PET-OMat-S (machine-learned potential) run on Zr2Co2Sn (P4/mbm) finished: bulk modulus B = 132 GPa
r2SCAN run on RuCo2GeSi2 (P4mm) (remark: doubtful) finished: bulk modulus B = 223 GPa
PBEsol run on TiRu3Al2 (P4/mmm) finished: bulk modulus B = 224 GPa
PET-OMat-S (machine-learned potential) run on WRuNi2 (I-4m2) finished: bulk modulus B = 247 GPa